First-principles data

With r²SCAN+rVV10, we obtain for the (010) surface of Ag2MnCr2S6 (space group C2/m) (10.2 Å film) an electron affinity of 4.9 eV.
With DFT-HSE06, we obtain for the (010) surface of Cd4ZnTe5 (space group Cm) (4.5 Å film) an E_surf of 0.2 J m-2.
Calculations on the (0 0 1) surface plane of SrCa2Te3 (space group Immm) (13.6 Å thick) with HSE12+SOC yield an electron affinity of 2.6 eV.
Calculations on Y2Ni2Ga (space group Immm) with r²SCAN-L yield an average DOS within approximately ±0.2 eV of the Fermi level of 0.694 states/eV per atom.
With SG4, we obtain for the (1 0 0) surface plane of NbW4Mo (space group C2/m) (3.9 Å thick) an average DOS within approximately ±0.2 eV of the Fermi level of 0.993 states/eV per atom.
With optB88-vdW, we obtain for the (1 1 0) surface plane of TiIrZn2 (space group F-43m) (12.9 Å thick) (remark: doubtful: the cells may differ in a second way, such as a distortion that only some of them made, so their differences needn't come from the stated change) an average DOS within approximately ±0.2 eV of the Fermi level of 0.662 states/eV per atom.
With DFT-HSE06, we obtain for a (001)-cut slab of ScSe2 (≈10 Å thick, Se → Te substitution at the outermost Se sites) a calculated minimum direct band gap of 1.340 eV.
With MGGAC, we obtain for Ga2AlAsSe3 (space group Cm) a calculated minimum direct band gap of 1.629 eV.